DFT results

With r²SCAN on r²SCAN+rVV10 geometries, we obtain for a surface Hf atom (bonded to 7 O; 1.5 Å below the adsorbate-free surface's top heavy atom) beside intact adsorbed WCl6 on surface-hydroxylated m-HfO2(-111) (2.3 OH_t and 2.3 OH_br per nm²) (coverage = 0.76/nm2) (remark: at best metastable, as a reacted form is lower; a bond of the surface opens) a Bader charge of Hf (ground state) of 2.67 e and a Bader charge of Hf (with the core hole, counting its charge) of 2.84 e.
Calculations on a Pt-for-Sn substitution in inverse spinel zinc orthostannate [P4122, no. 91] with DFT (r2SCAN) yield a Bader charge of the Pt atom (defect charge +2) of 1.74 e, a Bader charge of the Pt atom (defect charge +1) of 1.72 e and a Bader charge of the Pt atom (defect charge 0) of 1.57 e.
With DD-r²SCAN, we obtain for Sn on Si's site next to a vacancy of O in α-quartz SiO2 [P3221] (in its lowest form at each charge) (remark: not checked against measurements) a transition level above valence band (0/-1) of 8.27 eV, a pressure coefficient of the transition level's height above the valence band (0/-1) of 50 meV/GPa and a pressure coefficient of the transition level's depth below the conduction band (0/-1) of 79 meV/GPa.
With PBEsol on rescaled r²SCAN geometries, we obtain for a P interstitial defect in trinickel silicide [Pm-3m, no. 221] (P_PH3 = P_H2 = 1 bar, solid solution only, compounds not considered) (remark: not checked against measurements; the small cell strains the interstitial, raising its energy) a log10 of the solubility in P atoms per host atom (100 °C) of -35.1, a log10 of the solubility in P atoms per host atom (400 °C) of -18.9 and a log10 of the solubility in P atoms per host atom (800 °C) of -11.2.